Computed values

Task: estimate the r2SCAN+rVV10 result for the reaction Pt(MeCp)Me3 → Pt(MeCp)Me2* + Me* (dissociative adsorption) on bare Co(0001) facet (surface supercell of 0.84 nm²) (remark: not checked against measurements).
Answer: precursor-state adsorption energy before reaction (negative = bound) -0.93 eV and E(product) − E(separated reactants) -2.05 eV

Task: estimate the RPBE//r2SCAN+rVV10 result for the reaction O-Sn(iPr)(NMe2)2* + H2O → O-Sn(iPr)(NMe2)(OH)* + HNMe2 (co-reactant's ligand exchange; following O-H* + Sn(iPr)(NMe2)3 → O-Sn(iPr)(NMe2)2* + HNMe2; the grafted Sn is bonded to one O and two OH of the surface) on (010)-oriented β-Ga₂O₃ with a hydroxylated surface, 5.8 terminal and 5.8 bridge-bonded OH per nm² (surface supercell of 1.37 nm²) (remark: not checked against measurements; the reference surface relaxed to a lower form).
Answer: precursor-state adsorption energy before reaction (negative = bound) -0.19 eV, energy of reaction from isolated reactants to isolated products, at the best site identified -1.44 eV and reaction energy from separated reactants to adsorbed products, before desorption -0.49 eV

Task: estimate the r2SCAN+rVV10 result for the etch step O2(g) → 2 O (each on 1 Ta) (O2 breaking its O-O bond) on bare cubic TaN(100), distorted (1.54 nm² cell) (remark: not checked against measurements; the ideal slab's distortion is peculiar to this cell).
Answer: adsorption energy of the unreacted molecule (negative = exothermic) -4.08 eV and energy of the product relative to the separated reactants -8.49 eV

Task: estimate the HSE06-D3(BJ)//r2SCAN+rVV10 with a CCSD(T) cluster correction result for the etch step (*Si)2(*SiI)SiI + HF(g) → (*Si)2(*SiI)SiF + HI(g) (HF replacing I) on Si(100)-(2×1):I with one I per dimer atom (in-plane cell area of 1.18 nm²) (remark: not checked against measurements; includes the strain of a crowded layer).
Answer: adsorption energy of the pre-reaction complex (negative if exothermic) -0.18 eV, ΔE (separated reactants → separated products) -0.15 eV, reaction energy from separated reactants to adsorbed products -0.51 eV and desorption energy of the gas-phase product 0.36 eV

Q: What does r2SCAN+rVV10 give for the reaction SiH3CH3(g) + H* → SiH2CH3* + H2(g) (exchange with a surface group; the two bonds swap partners) at a surface Ge atom on H/Ge(110) (surface supercell of 1.36 nm²) (remark: not checked against measurements)?
A: The precursor-state adsorption energy before reaction (negative = bound) is -0.19 eV, the ΔE_rxn from the separated reactants to the separated products is -0.28 eV, the reaction energy from separated reactants to adsorbed products, before desorption is -0.31 eV and the product desorption energy is 0.02 eV.

Q: What does HSE06-D3(BJ)//r2SCAN+rVV10 with a ωB97M-V cluster correction give for the reaction O-H* + Si(NMe2)4 → O-Si(NMe2)3* + HNMe2 (first ligand exchange) on low-cristobalite SiO₂(101) carrying 4.9 single (Q³) SiOH groups per 100 Å² (simulation cell of area 1.63 nm²) (remark: not checked against measurements)?
A: The energy of adsorption of the unreacted species (exothermic taken as negative) is -1.02 eV, the ΔE_rxn (separated reactants → separated products) is -1.39 eV, the reaction energy from isolated reactants to adsorbed products (before desorption) is -1.69 eV and the gaseous product desorption energy is 0.30 eV.

Q: What does r2SCAN+rVV10 give for the reaction N-SiCl3* + NH2 → N-SiCl2(NH2)* + Cl (ligand's substitution by a radical; following N-H* + SiCl4 → N-SiCl3* + HCl; the grafted Si is bonded to one NH of the surface) on β-Si₃N₄(0001) with 6.0 surface NH₂ and 6.0 surface NH species per square nanometre (surface supercell of 1.50 nm²) (remark: not checked against measurements; the surface has already gained unpaired spins)?
A: The precursor-state adsorption energy before reaction (negative = bound) is -0.91 eV.

Q: What does rev-vdW-DF2//r2SCAN+rVV10 give for the reaction N2H4 → NHNH2* + H* (dissociative adsorption) on bare Re(0001) facet (surface supercell of 1.05 nm²) (remark: not checked against measurements)?
A: The precursor-state adsorption energy before reaction (negative = bound) is -1.55 eV and the E(product) − E(separated reactants) is -2.60 eV.

Q: What does ωB97M-V//r2SCAN+rVV10 give for the reaction PH3(g) + Cl* → PH2* + HCl(g) (exchange with a surface group; the molecule's H atom bonds to the surface group's Cl atom, and the rest of the molecule stays on the surface) at a surface Ga atom on otherwise clean GaAs(111)A with the 2×2 reconstruction (adjacent As-H group, surface supercell of 1.66 nm²) (remark: not checked against measurements)?
A: The precursor-state adsorption energy before reaction (negative = bound) is -0.66 eV, the ΔE_rxn from the separated reactants to the separated products is 1.28 eV, the reaction energy from separated reactants to adsorbed products, before desorption is 0.87 eV and the product desorption energy is 0.41 eV.

Task: estimate the ωB97M-V//r2SCAN+rVV10 result for the reaction O-H* + Sb(OEt)3 → O-Sb(OEt)2* + EtOH (first ligand exchange) on OH-terminated α-Al₂O₃(0001) with a bridging-OH coverage of 15.3 per nm² (surface supercell of 1.37 nm²) (remark: not checked against measurements).
Answer: precursor-state adsorption energy before reaction (negative = bound) -1.30 eV, ΔE_rxn from the separated reactants to the separated products -0.64 eV, energy of reaction from isolated reactants to isolated products, at the best site identified -1.03 eV, reaction energy from separated reactants to adsorbed products, before desorption -0.54 eV and product desorption energy -0.10 eV

Task: estimate the ωB97M-V//r2SCAN+rVV10 result for the reaction S-H* + SiMe3(NMe2) → S-SiMe3* + HNMe2 (first ligand exchange) on zinc-blende ZnS(110), with one H₂S for each top Zn, a third of them split into SH and H (surface supercell of 1.22 nm²) (remark: not checked against measurements; a more strongly bound state lies off this path; the reference surface relaxed to a lower form).
Answer: precursor-state adsorption energy before reaction (negative = bound) -0.56 eV

Q: What does r2SCAN+rVV10 give for the etch step CH3Cl(g) → CH3 (on 3 W) + Cl (on 3 W) (CH3Cl breaking its C-Cl bond) on clean WC(0001), W-terminated (cell area 0.88 nm²) (remark: not checked against measurements)?
A: The adsorption energy of the unreacted molecule (negative = exothermic) is -0.74 eV, the energy of the product relative to the separated reactants is -4.04 eV and the energy change for the same dissociation on going from isolated reactants to the most stable product identified (whose bonding need not match the equation) is -4.29 eV.

Q: What does r2SCAN+rVV10 give for the reaction H(g) + SiH3* → SiH2* + H2(g) (abstraction by a radical) at a surface C atom on otherwise H-covered diamond(001)-2×1 (a neighbouring C bears H, 1.01 nm² cell) (remark: not checked against measurements)?
A: The precursor-state adsorption energy before reaction (negative = bound) is -0.06 eV, the ΔE_rxn from the separated reactants to the separated products is -0.71 eV, the reaction energy from separated reactants to adsorbed products, before desorption is -0.75 eV and the product desorption energy is 0.04 eV.

Task: estimate the ωB97M-V//r2SCAN+rVV10 result for the reaction H2O(g) → OH* + H* (dissociative adsorption; OH goes to the In atom and H to the As atom) at two bonded surface atoms (bare In and bare As) on clean (110) face of InAs (surface supercell of 1.57 nm²) (remark: not checked against measurements).
Answer: precursor-state adsorption energy before reaction (negative = bound) -0.84 eV and E(product) − E(separated reactants) 0.24 eV

Q: What does rev-vdW-DF2//r2SCAN+rVV10 give for the ligand transfer F* + AlH(CH3)2 → H* + AlF(CH3)2, which hands H to a top Hf atom (originally bonded to 6 F) on amorphous HfF4 (1.39 nm² cell) (remark: not checked against measurements; one site of one small amorphous model)?
A: The adsorption energy of the unreacted molecule (negative = exothermic) is -1.67 eV, the ΔE_rxn (separated reactants → separated products) is 0.39 eV, the reaction energy from the separated reactants to the adsorbed products, before desorption is -1.19 eV and the E_des of the gaseous product is 1.59 eV.

Task: estimate the r2SCAN+rVV10 result for the reaction O-AlMe(OiPr)* + H2O → O-Al(OH)(OiPr)* + CH4 (co-reactant's ligand exchange; following O-H* + AlMe2(OiPr) → O-AlMe(OiPr)* + CH4; the grafted Al is bonded to two O and one OH of the surface) on hydroxylated monoclinic ZrO2(001), with 7.5 bridging OH per nm² (1.07 nm² cell) (remark: not checked against measurements).
Answer: energy of adsorption of the unreacted species (exothermic taken as negative) -1.04 eV, ΔE_rxn (separated reactants → separated products) -1.10 eV, energy of reaction ΔEr at the most favourable site studied (reactants and products both separated) -1.63 eV, reaction energy from isolated reactants to adsorbed products (before desorption) -1.26 eV and gaseous product desorption energy 0.16 eV

Task: estimate the HSE06-D3(BJ)//r2SCAN+rVV10 result for the ligand transfer F* + TaCl5 → Cl* + TaFCl4, which hands Cl to a top La atom (originally bonded to 9 F) on LaF3(0001) (1.33 nm² cell) (remark: not checked against measurements; other bonds change too).
Answer: adsorption energy of the unreacted molecule (negative = exothermic) -2.04 eV, ΔE_rxn (separated reactants → separated products) -0.49 eV, reaction energy from the separated reactants to the adsorbed products, before desorption -2.59 eV and E_des of the gaseous product 2.10 eV

Task: estimate the RPBE//r2SCAN+rVV10 result for the reaction O-Ta(NMe2)4* + H2O → O-Ta(NMe2)3(OH)* + HNMe2 (co-reactant's ligand exchange; following O-H* + Ta(NMe2)5 → O-Ta(NMe2)4* + HNMe2; the grafted Ta is bonded to one O of the surface) on hydroxylated hexagonal La₂O₃(0001) surface with 10.0 OH/nm² (surface supercell of 1.20 nm²) (remark: not checked against measurements).
Answer: precursor-state adsorption energy before reaction (negative = bound) -0.27 eV, ΔE_rxn from the separated reactants to the separated products -1.14 eV, energy of reaction from isolated reactants to isolated products, at the best site identified -1.42 eV, reaction energy from separated reactants to adsorbed products, before desorption -0.63 eV and product desorption energy -0.51 eV

Task: estimate the HSE06-D3(BJ)//r2SCAN+rVV10 result for the ligand transfer F* + CH3COOH → CH3COO* + HF, which hands CH3COO to a top Hf atom (originally bonded to 5 F and 3 O) on fluorinated monoclinic HfO2(-111), with 18.3 F per nm² (1.31 nm² cell) (remark: not checked against measurements; the starting site has a lower form; the surface is metastable, as it has a lower form).
Answer: adsorption energy of the unreacted molecule (negative = exothermic) -1.49 eV

Task: estimate the ωB97M-V//r2SCAN+rVV10 result for the ligand transfer F* + GaCl3 → Cl* + GaFCl2, which hands Cl to a top In atom (originally bonded to 6 F) on InF3(01-12) (1.17 nm² cell) (remark: not checked against measurements).
Answer: adsorption energy of the unreacted molecule (negative = exothermic) -1.71 eV, ΔE_rxn (separated reactants → separated products) 0.03 eV, reaction energy from the separated reactants to the adsorbed products, before desorption -1.11 eV and E_des of the gaseous product 1.14 eV

Task: estimate the RPBE//r2SCAN+rVV10 result for the ligand transfer F* + SiCl(CH3)3 → Cl* + SiF(CH3)3, which hands Cl to a top Sc atom (originally bonded to 5 F) on ScF3(100) at its fivefold site (1.62 nm² cell) (remark: not checked against measurements).
Answer: adsorption energy of the unreacted molecule (negative = exothermic) -0.03 eV, ΔE_rxn (separated reactants → separated products) -0.02 eV, reaction energy from the separated reactants to the adsorbed products, before desorption 0.02 eV and E_des of the gaseous product -0.04 eV

Task: estimate the rev-vdW-DF2//r2SCAN+rVV10 result for the etch step CF4(g) → CF3 (on 2 Zr) + F (on 1 Zr) (CF4 breaking its C-F bond) on clean ZrN(100) surface (cell area 1.36 nm²) (remark: not checked against measurements; its electronic state is in doubt).
Answer: adsorption energy of the unreacted molecule (negative = exothermic) -0.21 eV and energy of the product relative to the separated reactants -3.39 eV

Task: estimate the r2SCAN+rVV10 result for the ligand transfer F* + Hhfac → hfac* + HF, which hands hfac to the added Ga atom (originally bonded to 6 F) on GaF3(01-12) with one added GaF3 unit (2.01 nm² cell) (remark: not checked against measurements).
Answer: adsorption energy of the unreacted molecule (negative = exothermic) -1.19 eV and ΔEr between separated reactants and separated products, surface in its lowest-lying structure found -0.55 eV

Task: estimate the RPBE//r2SCAN+rVV10 result for the reaction SiMe3(NMe2) → SiMe3* + NMe2* (dissociative adsorption) on bare Ir(111) facet (surface supercell of 1.02 nm²) (remark: not checked against measurements; a structure isn't fully relaxed).
Answer: precursor-state adsorption energy before reaction (negative = bound) 0.68 eV and E(product) − E(separated reactants) 0.89 eV